With HSE, we obtain for V_O–H complex near the a-HfO2/a-SiO2 interface (a-HfO2 side of interface 1, d = 0.3 Å) (remark: one site in one model; its depth differs with its charge; this method missed its lab check) a transition level above valence band of amorphous HfO2 (+1/-1) of 3.93 eV.
Calculations on extra H atom at an interstitial site near the amorphous HfO2/amorphous Al2O3 interface (depth of 2.3 Å in amorphous HfO2 from interface 2, 1 O neighbor(s) in charge state +1, 2 Hf neighbor(s) in charge state -1) with HSE (remark: one site in one model; a metastable level; the H stays a proton, with its electrons on the stack's own atoms; its depth differs with its charge; this method missed its lab check) yield a transition level above valence band of amorphous HfO2 (0/-1) of 2.50 eV, a transition level below conduction band of amorphous HfO2 (0/-1) of 3.06 eV, a transition level above valence band of amorphous Al2O3 (0/-1) of 2.24 eV and a transition level below conduction band of amorphous Al2O3 (0/-1) of 3.19 eV.